* amorphous SiO2 surface with an OH density of 4.1 nm⁻², inhibitor layer of ethanol (bound by EtOH + OH* → C2H5O* + H2O), inhibitor coverage 0.7 nm⁻² (molecules), 1.45 nm² cell: r2SCAN+rVV10 (remark: one patch of a glass that a learned potential made; the slab has a lower form; this layer may not form) E_HOMO − E_vac of the slab -8.04 eV, lowest unoccupied level of the slab relative to vacuum -1.86 eV
* β-Si3N4(0001) with a mixed termination of 6.0 NH2 nm⁻² and 6.0 NH nm⁻², etch step (*N)2(*NH)HfF + H2O(g) → (*N)2HfF(OH)···*NH2 (H2O adding across the Hf-N back bond (to *NH); Hf in place of the reacting Si atom; the site also has a dative bond to *NH), in-plane cell area of 1.50 nm²: r2SCAN+rVV10 slab HOMO energy vs. vacuum before the reaction step -4.55 eV, vacuum-referenced lowest unoccupied eigenvalue of the slab prior to the step -0.70 eV, dipole change Δμ per cell along the outward surface normal (TS minus starting surface) -0.04 e Å
* initially clean monoclinic HfO2(-111) with 1.5 HF per nm² adsorbed, cell area 1.31 nm²: r2SCAN+rVV10 HOMO level of the slab relative to vacuum -6.83 eV, LUMO energy of the slab with respect to the vacuum level -2.34 eV
* H-terminated Si(110) (one H per surface Si atom), etch step (*Si)(*SiH)2SiH + H2O(g) + H2O(g) → (*Si)(*SiH)SiH(OH) + *SiH2 + H2O(g) (H2O breaking the Si-Si chain bond, with a second H2O as the proton's relay), in-plane cell area of 1.25 nm²: r2SCAN+rVV10 (remark: its k-points omit Γ, so the gap may be too wide) slab HOMO energy vs. vacuum before the reaction step -5.31 eV, vacuum-referenced lowest unoccupied eigenvalue of the slab prior to the step -3.23 eV, highest occupied energy level of the slab relative to vacuum after the reaction step and removal of any gaseous product -5.42 eV